Computed values

formula; symmetry; case; theory; result
Mg2CdZn3O6; Cm; +0.5% biaxial strain in the (001) plane; MACE-MPA-0 (machine-learned potential); "energy relative to the unstrained cell 0.209 meV/atom; mean in-plane stress, positive in tension 0.511 GPa"
SnSi3 (tin silicide); P-4m2; +3.6% shear strain between [100] and [001]; optB88-vdW; "energy relative to the unstrained cell 5.620 meV/atom; shear stress 2.083 GPa"
cubic silver oxide; Pn-3m; +1.2% shear strain between [001] and [110]; MACE-MPA-0+D3(BJ) (machine-learned potential); "energy relative to the unstrained cell -0.006 meV/atom; shear stress -0.004 GPa"
GaAlAs2 (gallium aluminum arsenide); P3m1; +4.5% biaxial strain in the (0001) plane, other dimensions held; PBEsol; "energy relative to the unstrained cell 46.28 meV/atom; mean in-plane stress, positive in tension 6.487 GPa"
nickel trialuminide; R-3m; -0.75% biaxial strain in the (0001) plane; CHGNet 0.3.0 (machine-learned potential); "energy relative to the unstrained cell 0.530 meV/atom; mean in-plane stress, positive in tension -0.869 GPa"
GeSi7; R3; -4.5% biaxial strain in the (0001) plane, other dimensions held; Tersoff (force field); "energy relative to the unstrained cell 54.91 meV/atom; mean in-plane stress, positive in tension -11.48 GPa"
CdMg4S4Te; R3m; +2% biaxial strain in the (0001) plane; PBE; "energy relative to the unstrained cell 5.328 meV/atom; mean in-plane stress, positive in tension 1.702 GPa"
SC16 gallium arsenide; -; -1.5% biaxial strain in the (111) plane; Tersoff (force field); "energy relative to the unstrained cell -22.45 meV/atom; mean in-plane stress, positive in tension -1.079 GPa"
Li7TaO6 (lithium tantalum oxide); R3; +1.5% uniaxial strain along [1-100]; PET-OMat-S (machine-learned potential); "energy relative to the unstrained cell 0.808 meV/atom; uniaxial stress, positive in tension 1.795 GPa"
Ti-Ta compound TiTa6; R-3; +2.25% biaxial strain in the (0001) plane, other dimensions held; PET-OMat-S (machine-learned potential); "energy relative to the unstrained cell 20.32 meV/atom; mean in-plane stress, positive in tension 7.642 GPa"
Ag2CO3; P21/m; +1.5% biaxial strain in the (100) plane; PET-OMAD-S+D3(BJ) (machine-learned potential); "energy relative to the unstrained cell 2.441 meV/atom; mean in-plane stress, positive in tension 2.254 GPa"
wurtzite SiGe; P63mc; -0.75% uniaxial strain along [1-100]; GFN1-xTB (tight binding); "energy relative to the unstrained cell 0.448 meV/atom; uniaxial stress, positive in tension -0.826 GPa"